formula	case	functional	remark	result
first transition state (TS1) along the pathway by which H$_3$PO$_4$ breaks the Si–O bond of Si(OSiH$_3$)F$_2$-OSiH$_3$ (a cluster representing SiO$_2$) in water	4 further explicit waters, etchant at 1 mol/L, associative path; at this point: Si-O forms	B3LYP-D4/C-PCM	-	Si-O distance (bond to the leaving group) 1.607 Å; magnitude of the imaginary frequency 150 cm-1; Si-O distance (forming bond) 2.312 Å; angle between the forming bond and the bond to the leaving group 81 degrees
reaction of SiBr$_4$ with CH$_3$CH$_2$OH to form SiBr$_3$OCH$_2$CH$_3$ and HBr in the gas phase	-	ωB97X-D3(BJ)	-	Si-O distance (new bond in the first product) 1.61 Å; Si-O Mayer bond order (new bond in the first product) 1.32; Hirshfeld charge on the Si in the first product 0.34 e; H-Br distance (new bond in the second product) 1.42 Å; H-Br Mayer bond order (new bond in the second product) 0.99
first transition state in the aqueous cleavage of the Si-O bond of Si(OH)3-OGe(OH)3 (a cluster model of SiGe's oxide) by H2PO4⁻	3 further explicit waters, etchant at 1 mol/L, associative path; at this point: Si-O forms	B3LYP-D4/C-PCM	-	Si-O distance (bond to the leaving group) 1.652 Å; magnitude of the imaginary frequency 111 cm-1; Si-O distance (forming bond) 2.156 Å; angle between the forming bond and the bond to the leaving group 82 degrees
the fifth transition state in the aqueous cleavage of the Si-O bond of SiF3-OAl(OH)3⁻ (a cluster model of a silicate of Al) by water (helped by H3PO4)	3 further explicit waters, etchant at 1 mol/L, associative path; at this point: Si-O breaks	B3LYP-D4/C-PCM	the vibrations don't confirm a saddle	Si-O distance (bond to the leaving group) 3.258 Å; magnitude of the imaginary frequency 30 cm-1
third transition state in the aqueous cleavage of the Si-O bond of SiF3-OSn(OH)3 (a cluster model of a silicate of Sn) by H3PO4	3 further explicit waters, etchant at 1 mol/L, associative path; at this point: Si-O forms	B3LYP-D4/C-PCM	-	Si-O distance (bond to the leaving group) 1.781 Å; magnitude of the imaginary frequency 48 cm-1; Si-O distance (forming bond) 3.134 Å; angle between the forming bond and the bond to the leaving group 71 degrees
the intermediate in the aqueous cleavage of the Si-O bond of Si(CH3)2(OH)-OSiH3 (a cluster model of a low-k organosilicate) by two HF	3 further explicit waters, etchant at 1 mol/L, its parts already together, associative path; at this point: adduct	B3LYP-D4/C-PCM	-	Si-O distance (bond to the leaving group) 1.685 Å; Si-F distance (new bond) 1.810 Å; angle between the new bond and the bond to the leaving group 90 degrees